Compound & Symmetry & Case & Functional & Remark & Result \\
\hline
Se$_5$TeW$_3$ & - & 2D sheet & vdW-DF-cx & doubtful & valence band maximum below the vacuum level 5.04 eV \\
Ta3NbTi2C6 & Pm & +0.75% biaxial strain in the (001) plane & PBE & - & longest Nb bond length in the first coordination shell 2.280 angstrom; out-of-plane strain ε$_⊥$ for the (001) orientation -0.458 % \\
In$_2$SeTe & R3m & - & PBE+D3(BJ) & - & Hill-averaged shear modulus G$_H$ 14.31 GPa; VRH Young's modulus 36.08 GPa; elastic constant C$_{11}$ 56.75 GPa; elastic constant C$_{12}$ 17.75 GPa; elastic constant C$_{13}$ 12.83 GPa; elastic constant C$_{33}$ 33.94 GPa \\
MgSe$_3$Zn$_2$ & P3m1 & - & MACE-MPA-0+D3(BJ) (machine-learned potential) & - & lowest optical phonon frequency at Γ (imaginary shown as negative) 25.82 cm-1 \\